DFT results

1. ClCo2F3 (#2): r2SCAN+U+rVV10 formation energy from the elements -1.99 eV atom⁻¹
2. CoSi2Sn (#2): r2SCAN meta-GGA formation energy from the elements -0.23 eV atom⁻¹
3. Cu2Mn3GaO8 (P43212): r2SCAN+rVV10 formation energy from the elements -1.76 eV atom⁻¹
4. GaO6Ti3 (#6): r2SCAN+U formation energy from the elements -2.93 eV atom⁻¹
5. Ag4Se (#63): r2SCAN+rVV10 formation energy from the elements -0.01 eV atom⁻¹
6. Fe3LuScV (#160): r2SCAN meta-GGA formation energy from the elements -0.10 eV atom⁻¹
7. Sc2ZrTaN5 (P-1): r2SCAN meta-GGA formation energy from the elements -1.79 eV atom⁻¹
8. Mn3Te4 (#65): r2SCAN meta-GGA formation energy from the elements -0.47 eV atom⁻¹